Simulation summary

* aqueous conversion of [Ce(C2H3O2)2(H2O)6]²⁺ (bicapped square antiprismatic, singlet, ligand bound by 4 carboxyl O) to [Ce(C2H3O2)2(H2O)6]²⁺ (dodecahedral, singlet, ligand bound by 2 carboxyl O), ligand, in any protonation state: acetate: ωB97M-V/SMD//B3LYP-D4 with no outer waters (remark: not checked against measurements) standard Gibbs energy change at 25 °C 8.9 kJ/mol
* HZO (Pc), N_O–N_O center, polar orthorhombic phase, Hf and Zr in alternate (001) planes, charge +1, spin 1/2, on the O site with 1 Hf and 2 Zr at a mean 2.11 Å and the O site with 1 Hf and 2 Zr at a mean 2.11 Å, about C1 symmetry, nucleus: N with 1 N at 1.36 Å, 2 Zr at 2.19 to 2.20 Å and 2 Hf at 2.34 to 2.90 Å, part of the defect, 1.36 Å from the atom with the most spin: HSE06 net p spin on the atom (in its PAW sphere) 0.182 electrons
* third transition state in the aqueous cleavage of the Si-Si bond of SiH2-Si on an edge of a ten-atom cage cut from silicon and capped with H, as on a (100) face (a cluster model of silicon) by OH⁻ with N(CH3)4⁺, 3 further explicit waters, etchant at 1 mol/L, its parts already together, associative path; at this point: H transfer: B3LYP-D4/C-PCM Si-Si distance (bond to the leaving group) 4.223 Å, magnitude of the imaginary frequency 1315 cm-1
* an isolated pair of neutral Lu and Ta atoms, lowest electronic state found: scalar-relativistic r2SCAN highest occupied orbital energy (0.4 Å apart) -3.31 eV, highest occupied orbital energy (0.45 Å apart) -2.76 eV, highest occupied orbital energy (0.5 Å apart) -5.01 eV, highest occupied orbital energy (0.6 Å apart) -5.20 eV, highest occupied orbital energy (0.7 Å apart) -5.92 eV, highest occupied orbital energy (0.8 Å apart) -4.89 eV
* In vacancy in the interface region of HfO2 on In-terminated InAs(001), (2 As, 3 O)-coordinated site in InAs, d = 0.2 Å from interface 2, lower cation-terminated (001) face in contact with HfO2: TASK (remark: one site in one model; includes a wider rearrangement of the stack; the carrier is trapped on other atoms nearby; the defect moves or rebonds away from this site; not converged with the cell's size; the same calculation in HSE06 missed its lab check) effective correlation energy U (charge 0) -1.41 eV, effective correlation energy U (charge -1) 1.01 eV
* NbF5 + PH3 → Nb(PH2)F4 + HF (gas-phase protonolysis): ωB97M-V//ωB97X-D3(BJ) (remark: this method missed its lab check on transition metals' reaction enthalpies) reaction enthalpy at 298 K 121.0 kJ/mol, Gibbs energy of reaction at 100 °C and 1 bar 118.7 kJ/mol, Gibbs energy of reaction at 200 °C and 1 bar 117.6 kJ/mol, Gibbs energy of reaction at 300 °C and 1 bar 116.3 kJ/mol, Gibbs energy of reaction at 400 °C and 1 bar 114.9 kJ/mol
* amorphous GaF3, reaction Ga* + 3 F* + 2 HCOOH(g) → Ga vacancy + GaF(HCOO)2(g) + 2 HF(g) at a top Ga atom (originally bonded to 5 F), simulation cell with a 1.39 nm² cross-section parallel to the surface: HSE06-D3(BJ)//r2SCAN+rVV10 (remark: r2SCAN+rVV10 missed its lab check on which materials etch; one site of one small amorphous model) overall reaction energy per atom removed 2.25 eV
* the reaction SiH2I2* → SiHI2* + H* on Ni/Si-terminated NiSi(111) precovered with 6.9 Cl per nm², 1.16 nm² cell: RPBE//rev-vdW-DF2 (remark: not checked against measurements; it may split as it lands; the layer rearranges into a higher form than its reference, and a lower one may exist) reaction energy (each species adsorbed separately) 1.16 eV
* NH2/H-terminated AlN(10-10) surface, with one NH2 atop every topmost Al and one H atop every topmost N, recoil ejection of Al(NH2) from the surface, Al(NH2) recoiling as a unit along the outward normal, bound to the surface by 3 Al–N bonds, its Al initially 2.49 Å below the uppermost atom, 0.93 nm² supercell at 0 K: r²SCAN mean length of its Al-N bonds to the surface (before the kick) 1.90 Å, Al-N bond length within the group (before the kick) 1.83 Å, mean N-H bond length within the group (before the kick) 1.02 Å, total Bader charge of the group (before the kick) 1.61 e, Bader charge of the kicked Al (before the kick) 2.40 e, mean Bader charge of the N bonded to it (before the kick) -2.29 e
* single Ru adatom on a pseudomorphic Ru overlayer one atomic layer thick on Pt(111): transition-state theory on PBEsol (remark: not checked against measurements; a lower route may have been missed; the added element's arrangement is assumed; the prefactor is assumed, and may be tenfold off) rate per path of exchange with a surface atom (25 °C) 7.8e-11 s⁻¹, rate per path of exchange with a surface atom (100 °C) 2.8e-06 s⁻¹, rate per path of exchange with a surface atom (250 °C) 0.42 s⁻¹, rate per path of exchange with a surface atom (400 °C) 310 s⁻¹
* CH2 adsorbed on the MeCp-precovered Ir(111) surface (1.9 MeCp/nm²), 1.61 nm² of surface per periodic cell: RPBE//rev-vdW-DF2 (remark: the same calculation in rev-vdW-DF2 missed its lab check on clean surfaces; an adsorbed state may be short-lived) formation energy (against CH4(g) and H2(g)) 1.30 eV
* HI adsorbed on Si-terminated tetragonal MoSi2(112) precovered with 6.5 I per nm², 1.24 nm² cell: RPBE//rev-vdW-DF2 (remark: the same calculation in rev-vdW-DF2 missed its lab check on clean surfaces; the surface itself rearranges; the layer has a lower arrangement that the search missed) adsorption energy (negative if bound) 0.07 eV
* amorphous SiO2 with 2.1 OSiMe3 and 2.1 OH per nm², F atom (bonded to Mo; one of 6 alike) of intact adsorbed MoF6, coverage 0.69 per nm²: r2SCAN on r2SCAN+rVV10 geometries (remark: one small patch, and a learned potential made the glass; the surface is metastable, as it has a lower form; at best metastable, as a reacted form is lower; less sure, as electrons probably drifted into a level that the hole pulls down) Bader charge of F (with the core hole, counting its charge) 0.05 e, adsorbate's gain of Bader electrons with the core hole (which overstates the charge transfer) 0.17
* amorphous InGaZnO_x (In/Ga/Zn molar ratio 1/1/2), O atom (neighbours Ga at 1.87 Å (which has 4 O), Zn at 1.98 Å (4 O), In at 2.12 Å (4 O), Zn at 2.20 Å (5 O); 3.85 Å from the defect) at an O vacancy holding one H (charge 0; as H on metal; the missing O was bonded to 2 In and 2 Zn; nearest metals In at 2.0 Å, Zn at 2.1 Å, In at 2.2 Å, Zn at 2.2 Å and Zn at 3.5 Å): LAK on r2SCAN geometries (remark: not checked against measurements; a learned potential made the glass; this form is never the stable one in HSE06) isotropic ¹⁷O hyperfine coupling -58.7 MHz, principal ¹⁷O hyperfine value (smallest in size) -48.8 MHz, principal ¹⁷O hyperfine value (middle in size) -49.1 MHz, principal ¹⁷O hyperfine value (largest in size) -78.1 MHz
* Si–N bond-breaking reaction of the SiCN model cluster Si(CH2SiH3)(OH)2-NHSiH3 with HF and H3PO4 in water, 1 M pre-complexed etchant, +3 explicit H2O, associative route: ωB97M-V/SMD//B3LYP-D4 (remark: this method missed its lab check; the change with temperature is unreliable; ωB97M-V's Si-N barriers are far below those from measured etch rates) Gibbs energy barrier at 80 °C (largest rise from the reactants or any minimum reached first) 56.4 kJ/mol, log10 of the Eyring rate per bond in s⁻¹ (80 °C, 1 mol/L of preassociated etchant) 4.5, Gibbs energy barrier at 160 °C (largest rise from the reactants or any minimum reached first) 74.6 kJ/mol, log10 of the Eyring rate per bond in s⁻¹ (160 °C, 1 mol/L of preassociated etchant) 4.0
* 4H-silicon carbide, Al_Si–Cl_C center, 4H polytype, charge +1, spin 1/2, on the hexagonal site of C and the hexagonal site of Si, about Cs symmetry, nucleus: Si with 4 C at 1.89 to 1.91 Å and 1 Si at 2.64 Å, 2.64 Å from the atom with the most spin: r2SCAN on HSE06 geometries (remark: rough, as it's sensitive to the k-mesh; the isotropic part lacks core polarization) isotropic ²⁹Si hyperfine coupling a 2.78 MHz, axial ²⁹Si hyperfine coupling b (A∥ = a + 2b) -1.24 MHz
* hafnon (hafnium orthosilicate), point defect W_i: r²SCAN (remark: this charge state isn't settled) Bader charge of the W atom (defect charge +4) 2.33 e
* nickel monoaluminide (Pm-3m), atomic Cl adsorbate on the (110)-oriented surface, unreconstructed vicinal (5 4 -1) surface, steps along [1-11], 10.5 Å terraces, one Cl per 9.9 Å of step, Cl at the step bonded to 1 step-edge Al and 1 step-edge Ni: RPBE on rescaled PBEsol geometries (remark: not checked against measurements) energy relative to its best terrace site (the lower of its 2 distinct values) -0.73 eV, energy relative to its best terrace site (the higher of its 2 distinct values) -0.60 eV
* an NbOI2-type monolayer of NbOClI (Cl above, I below), relaxed from a polar start: r²SCAN (remark: not checked against measurements) lattice constant along the metal-oxygen chain axis 3.895 Å, lattice constant along the halogen-bridged axis 7.182 Å, thickness between its outer atomic planes 4.23 Å, metal dimerization (long minus short metal-metal distance across the halogen bridges) 1.095 Å, in-plane 2D polarization 141 pC/m, electrostatic potential step (vacuum above minus below) -1.039 V
* aqueous [Zr(C6H5O3)(OH)(H2O)4]²⁺, pentagonal bipyramidal, singlet, ligand bound by 1 carbonyl O and 1 phenolic O; ligand, in any protonation state: maltolate: B3LYP-D4/C-PCM with no outer waters highest harmonic wavenumber 3870 cm-1
* InAlP2 (P-4m2), point defect K_In: DD-RSH-CAM (remark: a charge may not be stable; a further charge may be stable) highest stable charge 1 e
* B1 magnesia, point defect Ni_Mg, charge +1, spin 1/2, about D4h symmetry: HSE06 net spin on all the Mg atoms 0.01 electrons, net spin on all the Ni atoms 0.93 electrons, net spin on all the O atoms 0.06 electrons
* beta-silicon nitride (P63/m), V_Si–H_i center, total magnetization (μB): 1 for q = 0, 0 for q = -1: r²SCAN (remark: such energies were too low in their lab check) vertical emission energy if radiative (electron capture at charge 0) 3.68 eV, vertical photoionization energy (hole release from charge 0) 1.31 eV
* the reaction AlH2(Me-amd)* → AlH(Me-amd)* + H* on Al-terminated Ni2Al3(10-11), Me-amd: N,N'-dimethylacetamidinate: optB88-vdW//rev-vdW-DF2 (remark: this method puts whole depositions too far uphill) reaction energy (each species adsorbed separately) -0.02 eV